Computed values

Formula	Symmetry	Case	Method	Remark	Result
parallel bilayer of CdCl2 on SnSe2 with its upper layer shifted 5/12 of the cell's long diagonal from AbC CaB stacking	-	ABC notation read from the bottom, anion planes capitalized, common strained lattice, AbC AbC reached at 1/3	r2SCAN+rVV10	not checked against measurements	bilayer energy minus that of the AbC AbC stacking sequence 7.56 meV per unit cell; interlayer separation measured between the facing planes of atoms 3.200 angstrom; electrostatic potential jump from the vacuum below to the vacuum above 68.4 mV
the reaction N2O* → N2* + O* on Ir(111) precovered with 2.9 CH2CHCH2 per nm²	-	1.03 nm² cell	RPBE//rev-vdW-DF2	not checked against measurements	ΔE_rxn (species adsorbed separately) -1.93 eV
gaseous SnF2(NH2)2	-	name: diamidodifluorotin	G0W0@ωB97X-D3(BJ)//ωB97X-D3(BJ)	not checked against measurements	ionisation energy of occupied level 2, counted from the highest, degenerate levels grouped 13.6 eV; ionisation energy of occupied level 3, counted from the highest, degenerate levels grouped 14.3 eV; ionisation energy of occupied level 4, counted from the highest, degenerate levels grouped 15.2 eV; ionisation energy of occupied level 5, counted from the highest, degenerate levels grouped 15.3 eV; ionisation energy of occupied level 6, counted from the highest, degenerate levels grouped 17.4 eV; ionisation energy of occupied level 7, counted from the highest, degenerate levels grouped 18.1 eV
bulk BAs (F-43m) in which 1.56% of the boron sites are occupied by magnesium (impurity density 5.7×10²⁰ cm⁻³)	-	periodically repeated neutral dopants, lattice constants fixed at the undoped r2SCAN values, no SOC	LAK on r2SCAN geometries	not checked against measurements	shift caused by doping in the lowest of the levels split from the top of the valence band -0.507 eV; spectral weight of the lowest sublevel of the split valence band edge 22 %; energy of the second-lowest VBM-derived level in the doped crystal relative to the undoped VBM 0.199 eV; spectral weight of the second-lowest sublevel of the split valence band edge 76 %
trigonal lithium metaniobate	-	Cu substituting for Nb, μ_i = μ_i(pure element) for every species	r2SCAN with HSE06 band edges	not checked against measurements	formation energy with the Fermi level at midgap 9.90 eV; energetically most favorable charge state, Fermi level halfway between VBM and CBM -2 e
α-quartz silicon(IV) oxide	-	complex of C substituting for Si and a Li interstitial defect, charge 0, spin 1/2, about C1 symmetry, nucleus: Li with 4 O at 1.70 to 2.26 Å, part of the defect, 2.87 Å from the atom with the most spin	hybrid DFT (HSE06)	-	smallest-magnitude principal value of the ⁷Li hyperfine tensor 5.91 MHz; intermediate-magnitude principal component of the ⁷Li HFC tensor 6.27 MHz; largest-magnitude principal component of the ⁷Li HFC tensor 9.32 MHz
amorphous Ga-Zn-O with Ga:Zn = 1:1	-	Zn atom (bonded to 4 O; 2.23 Å from the defect) at interstitial H (charge -1; as a hydroxyl; nearest metals Zn at 2.2 Å, Ga at 2.5 Å, Zn at 2.5 Å, Zn at 2.7 Å and Ga at 3.0 Å)	DFT (r2SCAN)	such values missed their lab check; a learned potential made the glass; metals trap two of the electrons	C_Q(⁶⁷Zn) 18.6 MHz; asymmetry parameter η of the electric field gradient tensor 0.65
indium monoarsenide	#216	under (111)[1-10] shear, all other stress components relaxed	RPBE	the same calculation in r2SCAN missed its lab check	ideal shear strength τ_max (first peak of true stress vs. strain) 3.89 GPa
wurtzite beryllium monoxide	-	complex of B substituting for Be and the Be vacancy, most stable geometry for each charge state	hybrid DFT (HSE06)	not checked against measurements	acceptor ionization energy (0/−) 1.89 eV; pressure coefficient of the energy separation from the VBM up to the (0/-1) level 6 meV/GPa; shift per unit pressure of the (0/-1) trap depth measured from the conduction band edge, E_C − E_T 44 meV/GPa
one B atom on free-standing monolayer h-BN with a four-atom hole (one B and its three neighbours)	-	transition-state structure for through-plane transport	rev-vdW-DF2 on r2SCAN+rVV10 geometries	bonds of the sheet break open; changing places with one of the sheet's atoms may be far easier	total spin magnetic moment 1 Bohr magnetons
cubic scandium sesquioxide	-	complex of Zr substituting for Sc and the O vacancy, defect charge +1, Sc site with CN = 6, host d(Sc–O) = 2.08–2.16 Å	DFT (r2SCAN)	-	average net Bader charge of 2 oxygen atoms at a distance of 2.2 Å from the defect centre -1.40 e; Bader charge of one O atom 2.4 Å from the defect center -1.39 e; average net Bader charge of 2 scandium atoms at a distance of 2.6 Å from the defect centre 1.95 e; Bader charge of one O atom 2.6 Å from the defect center -1.38 e; Bader charge of one Sc atom 2.9 Å from the defect center 1.94 e; average net Bader charge of 2 oxygen atoms at a distance of 3.0 Å from the defect centre -1.39 e
reaction CoCp(CO)2* → Co(cyclo[CCHCHCHCH])(CO)2* + H* on Co/Si-terminated CoSi2(110)	-	-	r2SCAN+rVV10//rev-vdW-DF2	this method puts whole depositions too far uphill	ΔE_rxn (species adsorbed separately) -0.61 eV
amorphous In-Ga-Zn oxide (In:Ga:Zn = 1:2:1)	-	O atom (bonded to 3 In; 1.58 Å from the defect) at interstitial H (charge +1; as a hydroxyl; nearest metals Ga at 2.3 Å, Ga at 2.6 Å, In at 2.7 Å, Ga at 2.8 Å and In at 3.0 Å)	HSE06 on r2SCAN geometries	such values missed their lab check; a learned potential made the glass; the sign means little, as η is near 1	nuclear quadrupole coupling constant C_Q of ¹⁷O 2.72 MHz
pristine (111) facet of Ni	-	ordered monolayer of the thiol C18H38S (R-SH → RS* + ½ H2, R = octadecyl)	BEEF-vdW on rev-vdW-DF2 geometries	not checked against measurements; a small difference, which magnifies errors	reaction energy per additional molecule as coverage goes from 3.85 to 4.81 nm⁻² (negative if favourable) -1.9 eV; reaction energy per additional molecule as coverage goes from 4.81 to 5.50 nm⁻² (negative if favourable) -2.6 eV
pristine ruthenium (0001) substrate	-	C atom (in C3H9Si; bonded to 3 H and Si, and to Ru of the surface; one of 2 alike) of the adsorbed product of the step SiMe3(NMe2) → SiMe3* + NMe2*, adsorbed at a surface density of 0.99 × 10¹⁴ per cm²	RPBE ΔSCF on r2SCAN+rVV10 geometries	not checked against measurements; the product may have lower forms	core-level C 1s binding-energy shift (relative to C bonded to 3 H and Si in gaseous SiMe3(NMe2), after adding the adsorbate-free surface's work function) -0.99 eV
bare TiO2(110) (rutile)	-	recoil ejection of O from the surface, individual trajectory of oxygen recoiling perpendicularly outward from 1.11 Å below the slab's highest atom, initial kinetic energy 11.02 eV, 3 O–Ti bonds to the surface, 0 K, 1.15 nm² cell	r2SCAN molecular dynamics	-	maximum attractive force on the departing O atom 5.87 eV/Å; outward normal displacement of O at peak force 1.42 angstrom; outgoing angle θ_out measured from the normal as the O gets clear of the surface 32 °; kinetic energy of O parallel to the surface at the moment of escape 0.34 eV; kinetic energy of the substrate when O clears the surface 1.08 eV; max atomic displacement (slab atoms, at the time of O escape) 0.29 angstrom